Computed values

Task: estimate the r2SCAN+rVV10 result for orthorhombic NbSe$_{3}$ (Cmcm, #63).
Answer: luminous transmittance T$_{lum}$ for a 10 nm thin film 49 %

Task: estimate the r2SCAN + spin-orbit coupling result for WFe2B4 (Immm).
Answer: orbital contribution to the Fe magnetic moment with spins oriented along [0 1 −0.12] 0.039 μB

Q: What does r2SCAN+U give for orthorhombic FrMn$_{2}$F$_{6}$ (Imma, #74)?
A: The net magnetic moment μ is 1.0 μ_B/atom.

Task: estimate the r²SCAN result for rhombohedral Ca$_{2}$AgRuO$_{6}$ (R3, #146).
Answer: root-mean-square displacement of silver along the c axis at 298 K 0.086 angstrom, root-mean-square displacement of silver perpendicular to the c axis at 298 K 0.076 angstrom, root-mean-square displacement of calcium along the c axis at 298 K 0.108 angstrom, root-mean-square displacement of calcium perpendicular to the c axis at 298 K 0.090 angstrom, root-mean-square displacement of ruthenium along the c axis at 298 K 0.076 angstrom and root-mean-square displacement of ruthenium perpendicular to the c axis at 298 K 0.068 angstrom